O at a vacancy trap on the Al sublattice of Mo₃Al (Pm3̄n) (O coordination: 4 Mo, incl. E_f(V_Al) vs. elemental Al, O source: O₂ gas) was studied in r²SCAN (remark: not checked against measurements), where its energy of solution ΔE_sol (ZPE not included) equals 2.03 eV and its ZPE-corrected solution energy equals 2.06 eV.
Within r²SCAN, Li_Ni in NiAl (Pm3̄m) (rich conditions defined by equilibrium with the elemental solids or by vacancy formation energies falling to zero, other intermetallic or compound phases disregarded) (remark: not checked against measurements) is found to have a solution energy of Li under Ni-rich conditions, relative to bulk Li of 0.94 eV and a solution energy of Li under Al-rich conditions, relative to bulk Li of -0.11 eV.
Ru_Si in Ti₅Si₃ (P6₃/mcm) was studied in r²SCAN (remark: not checked against measurements), where its dissolution energy of Ru with elemental bulk Ru and Si as reference states equals 1.80 eV.
Within rev-vdW-DF2 on r2SCAN+rVV10 geometries, one Kr atom in a-Al₂O₃ (lowest-energy site in one cell, centered 2.25 Å from the nearest atom of the pristine glass, shortest contact Kr–O 2.58 Å) (remark: not checked against measurements; a learned potential made the glass) is found to have a binding energy of the dissolved species in the host (free gas as zero, negative if bound) of 1.71 eV.
Within PBE0-D3(BJ) on r2SCAN+rVV10 geometries, one CO2 molecule in a-Si₄O₅N₂ (lowest-energy site in one cell, centered 2.55 Å from the nearest atom of the pristine glass, shortest contact C–O 2.62 Å) (remark: not checked against measurements; a learned potential made the glass; for the intact gas, which may also react with the glass) is found to have a binding energy of the dissolved species in the host (free gas as zero, negative if bound) of -0.26 eV.
an Ga atom inserted into amorphous Si₄O₅N₂ (charge +3, Fermi level at the gap centre, ⟨lowest-energy site⟩ averaged over the simulation cells) was studied in DD-PBE0 on r2SCAN geometries (remark: not checked against measurements; a learned potential made the glass), where its solution energy referenced to the isolated Ga atom equals 1.99 eV.
Within r2SCAN on r2SCAN+rVV10 geometries, one Ar atom in porous OSG (SiCOH) with CH3/Si = 2/3 (Si₂₇C₁₈O₄₅H₅₄ cell) (lowest-energy site in one cell, centered 2.95 Å from the nearest atom of the pristine glass, shortest contact Ar–H 2.99 Å) (remark: not checked against measurements; the glass is a bond-switching model) is found to have a binding energy of the dissolved species in the host (free gas as zero, negative if bound) of -0.06 eV.
Within PBEsol on r2SCAN geometries, Rh_Al in CuAl₂ (I4/mcm) (rich conditions defined by equilibrium with the elemental solids or by vacancy formation energies falling to zero, other intermetallic or compound phases disregarded) (remark: not checked against measurements) is found to have a solution energy of Rh under Cu-rich conditions, relative to bulk Rh of -0.77 eV and a solution energy of Rh under Al-rich conditions, relative to bulk Rh of -0.51 eV.
Si_B in TiB₂ (P6/mmm) (rich conditions defined by equilibrium with the elemental solids or by vacancy formation energies falling to zero, other intermetallic or compound phases disregarded) was studied in RPBE on r2SCAN geometries (remark: not checked against measurements; may not be converged with the cell's size), where its solution energy of Si under Ti-rich conditions, relative to bulk Si equals 1.46 eV and its solution energy of Si under B-rich conditions, relative to bulk Si equals 3.02 eV.
Within r2SCAN+rVV10 on rescaled r2SCAN geometries, Clᵢ in CoAl (Pm3̄m) (lowest-energy site, Cl coordinated by 4 Co and 2 Al, relative to gas-phase Cl₂) (remark: not checked against measurements; run without spin, though r2SCAN would give the crystal moments; the small cell strains the interstitial, raising its energy) is found to have an energy of solution ΔE_sol (ZPE not included) of 7.57 eV and a solution energy with zero-point vibrational energy (ZPVE) evaluated at the r2SCAN level of 7.63 eV.
Within PBEsol on r2SCAN geometries, an Cu atom inserted into amorphous Cu₅₀Ta₅₀ (largest-void insertion with ionic relaxation, mean of the per-site values) (remark: not checked against measurements; a learned potential made the glass) is found to have a dissolution energy relative to bulk Cu of 0.53 eV and a saddle-point solution energy of the lowest-barrier hop vs. bulk Cu of 1.46 eV.
an Pb atom inserted into amorphous Si₃N₄ (charge +1, Fermi level at the gap centre, ⟨lowest-energy site⟩ averaged over the simulation cells) was studied in DD-PBE0 on r2SCAN geometries (remark: not checked against measurements; a learned potential made the glass; charge or spin leaves the guest in some cells; the guest binds to a flaw of the glass in some cells), where its solution energy referenced to the isolated Pb atom equals -0.10 eV.
O trapped at a vacancy of Rh in RhAl (Pm-3m) (O next to 4 Al and 1 Rh, including the vacancy's formation, O taken from H2O with release of H2, removed Rh referred to the pure element) was studied in PBEsol on rescaled r2SCAN geometries (remark: not checked against measurements), where its energy of solution ΔE_sol (ZPE not included) equals 2.41 eV and its solution energy with zero-point vibrational energy (ZPVE) evaluated at the r2SCAN level equals 2.17 eV.
C trapped at a vacancy in Pd (Fm-3m) (C next to 5 Pd, including the vacancy's formation, C taken from diamond) was studied in r2SCAN+rVV10 on rescaled r2SCAN geometries (remark: not checked against measurements; run without spin, though r2SCAN would give the crystal moments; a site further from the vacancy may bind it more), where its energy of solution ΔE_sol (ZPE not included) equals 1.72 eV.
Li on Ti's site in TiN (Fm-3m) was studied in r²SCAN (remark: not checked against measurements), where its dissolution energy of Li with elemental bulk Li and Ti as reference states equals 1.22 eV.
Within PBEsol on r2SCAN geometries, Coᵢ in TiTaN₂ (I4₁/amd) (ordered alloy) (remark: not checked against measurements) is found to have a dissolution energy of Co, referenced to bulk Co of 5.58 eV.
Within r²SCAN, an Li atom inserted into amorphous Al₂SiO₅ (total cell charge 0, mean over cells of the lowest-energy site) (remark: not checked against measurements; a learned potential made the glass; charge or spin leaves the guest in some cells) is found to have a dissolution energy relative to bulk Li of -0.50 eV and a solution energy referenced to the isolated Li atom of -2.07 eV.
Oᵢ in Al₃Sc (Pm3̄m) (lowest-energy site, O coordinated by 3 Al and 1 Sc, relative to gas-phase O₂) was studied in PBEsol on rescaled r2SCAN geometries (remark: not checked against measurements), where its energy of solution ΔE_sol (ZPE not included) equals -2.89 eV and its solution energy with zero-point vibrational energy (ZPVE) evaluated at the r2SCAN level equals -2.85 eV.
Within RPBE on r2SCAN geometries, an Al atom inserted into amorphous Ru₇₂B₂₈ (largest-void insertion with ionic relaxation, mean of the per-site values) (remark: not checked against measurements; a learned potential made the glass) is found to have a dissolution energy relative to bulk Al of -0.31 eV.
Within HSE06 on r2SCAN geometries, an extra Ga atom in hydrogenated amorphous silicon carbonitride (SiCN:H) with 39% H (charge +1, Fermi level at mid-gap, mean over cells' lowest sites) (remark: not checked against measurements; the glass is a bond-switching model; the glass settled further in some cells) is found to have a solution energy referenced to the isolated Ga atom of -1.24 eV.
Within r2SCAN on r2SCAN+rVV10 geometries, one H2O molecule in Si₄₂C₁₀O₆₄ model of amorphous silicon oxycarbide containing 9 at.% carbon and no hydrogen (lowest-energy site in one cell, centered 2.29 Å from the nearest atom of the pristine glass, shortest contact O–Si 1.96 Å) (remark: not checked against measurements; the glass is a bond-switching model; for the intact gas, which may also react with the glass) is found to have a binding energy of the dissolved species in the host (free gas as zero, negative if bound) of -0.67 eV.
an extra Zn atom in amorphous Al3O3N (charge 0, mean over cells' lowest sites) was studied in PBEsol on r2SCAN geometries (remark: not checked against measurements; a learned potential made the glass), where its dissolution energy relative to bulk Zn equals 1.95 eV and its solution energy referenced to the isolated Zn atom equals 0.37 eV.
Within optB86b-vdW on r2SCAN geometries, Mo_W in W₂C (P3̄1m) (rich conditions defined by equilibrium with the elemental solids or by vacancy formation energies falling to zero, other intermetallic or compound phases disregarded) (remark: not checked against measurements) is found to have a solution energy of Mo under W-rich conditions, relative to bulk Mo of -0.23 eV and a solution energy of Mo under C-rich conditions, relative to bulk Mo of -0.31 eV.
One Kr atom in SiO₂ (amorphous, densified) (lowest-energy site in one cell, centered 2.73 Å from the nearest atom of the pristine glass, shortest contact Kr–O 2.93 Å) was studied in r2SCAN on r2SCAN+rVV10 geometries (remark: not checked against measurements; the glass is a bond-switching model), where its binding energy of the dissolved species in the host (free gas as zero, negative if bound) equals 0.56 eV.